When bond scission in CH3OH* to give CH3* and OH* on Mo(110) with a pre-existing N(CH3)2 adlayer of density 4.5 nm⁻² (1.12 nm² surface supercell) is calculated with harmonic transition-state theory on RPBE//rev-vdW-DF2 (remark: the layer rearranges into a higher form than its reference, and a lower one may exist; only an estimate, as no saddle converged; the reactant is unbound in this method, so this means little), the log10 of the rate constant of the forward reaction in s⁻¹ at 200 °C is -0.6, the log10 of the rate constant of the forward reaction in s⁻¹ at 300 °C is 1.8 and the log10 of the rate constant of the forward reaction in s⁻¹ at 400 °C is 3.5.
When HCOOH(ads) → HCO(ads) + OH(ads) on Rh(111) at an acac precoverage of 1.3 nm⁻² (1.57 nm² cell, acac: acetylacetonate) is calculated with harmonic transition-state theory on RPBE//rev-vdW-DF2 (remark: the barrier may be too high, as the path starts above the reactants' lowest state), the log10 of the rate constant of the forward reaction in s⁻¹ at 200 °C is 5.0, the log10 of the rate constant of the forward reaction in s⁻¹ at 300 °C is 6.3, the log10 of the rate constant of the forward reaction in s⁻¹ at 400 °C is 7.2 and the log₁₀(k_−1/s⁻¹), reverse step, per site with θ = 1 for each reacting adsorbate, T = 300 °C is 8.2.